When tetragonal SmPS4 (space group I4_1/acd, #142) (at 600 K) is calculated with r²SCAN, the cutoff frequency for 50% of the phonon heat transport is 31 cm^-1 and the cutoff frequency for 90% of the phonon heat transport is 60 cm^-1.
When tetragonal TaMnBa2O6 (space group I4/mmm, #139) (at 300 K) is calculated with r2SCAN+U, the cutoff frequency for 50% of the phonon heat transport is 73 cm^-1 and the cutoff frequency for 90% of the phonon heat transport is 276 cm^-1.
When tetragonal ordered MgSe0.2S0.8 (space group I4/mmm, #139) (at 300 K) is calculated with r²SCAN, the cutoff frequency for 50% of the phonon heat transport is 72 cm^-1 and the cutoff frequency for 90% of the phonon heat transport is 203 cm^-1.
We ran r²SCAN on tetragonal lanthanum iron arsenide oxide (space group P4/nmm, #129) (at 300 K) and found that its cutoff frequency for 50% of the phonon heat transport is 64 cm^-1 and its cutoff frequency for 90% of the phonon heat transport is 243 cm^-1.
When tetragonal AlGaSrS4 (space group P4/nbm, #125) (at 600 K) is calculated with r²SCAN, the cutoff frequency for 50% of the phonon heat transport is 65 cm^-1 and the cutoff frequency for 90% of the phonon heat transport is 199 cm^-1.
When monoclinic W2CrTe2Se4 (space group Pc, #7) (at 600 K) is calculated with r2SCAN+rVV10, the cutoff frequency for 50% of the phonon heat transport is 63 cm^-1 and the cutoff frequency for 90% of the phonon heat transport is 104 cm^-1.
We ran r²SCAN on elpasolite ScNaCs2F6 (at 300 K) and found that its cutoff frequency for 50% of the phonon heat transport is 33 cm^-1 and its cutoff frequency for 90% of the phonon heat transport is 136 cm^-1.
We ran r²SCAN on LiSr3RuO6 (space group R-3c) (at 300 K) and found that its cutoff frequency for 50% of the phonon heat transport is 57 cm^-1 and its cutoff frequency for 90% of the phonon heat transport is 167 cm^-1.